Calculated properties

Task: estimate the HSEsol result for a (110)-oriented CoFe6NiPt2 surface [No. 99] (5.8 Å film).
Answer: net spin moment 2.24 Bohr magnetons per atom

Q: What does HSE06 give for Te_Po in K3Po2Se2Ta [No. 42] (1 in 8)?
A: The cell length a is 11.22 angstrom, the lattice parameter b is 12.58 angstrom, the unit-cell parameter c is 8.732 angstrom, the mean dopant–nearest-neighbour distance is 2.651 angstrom and the ΔV/V (per-atom volumes) is -0.258 %.

Q: What does HSE06 give for a neutral Ge vacancy (site 1 of 4) in Cu2GeTe3 [P1] (24-atom cell)?
A: The density of states N(E) averaged over approximately E_F ± 0.4 eV is 0.361 states/eV per atom.

Q: What does PBEsol give for V_Y⁰ (site 2 of 2) in La3LuO9Y2 [No. 156] (45-atom cell, from the pure elements)?
A: The defect formation energy is 12.42 eV.

Q: What does PBEsol give for a (010)-oriented Pd2Ta surface [No. 71] (7.7 Å film)?
A: The density of states N(E) averaged over approximately E_F ± 0.2 eV is 0.794 states/eV per atom.

Task: estimate the HSE06 result for a (010)-cut slab of AlO3Sc (about 8 Å thick (on the ordered crystal's own axes), with In for the outermost Sc).
Answer: CBM depth below vacuum 3.54 eV

Task: estimate the PBEsol result for Cu5Ti [No. 216].
Answer: density of states N(E) averaged over approximately E_F ± 0.4 eV 0.595 states/eV per atom, Hill shear modulus 69.68 GPa, E_Hill 182.8 GPa, C11 238.2 GPa, C12 123.1 GPa and C44 79.17 GPa

Q: What does r2SCAN give for a (100)-oriented InPt3 surface [No. 139] (4.1 Å film)?
A: The surface energy σ is 1.60 J/m2.

Q: What does rVV10 give for V_Br⁰ (site 2 of 3) in Br4Mo [No. 12] (30-atom cell)?
A: The M_tot per cell is 3 μ_B and the largest atomic spin magnetic moment is 0.800 μ_B.

Task: estimate the PET-OMAD-S (machine-learned potential) result for PdPtScZn [No. 119].
Answer: E_form -0.91 eV per atom

Task: estimate the revTPSS result for Mg4Ti2SiGeN8 [Pm].
Answer: effective mass of electrons 1.21 m_e

Task: estimate the r2SCAN result for CrNPdW2 [No. 123].
Answer: theoretical energy band gap 0.00 eV